DFT-r2SCAN run on LiBa2AgSb2 (P-6m2, no. 187) finished: electron effective mass = 0.33 electron masses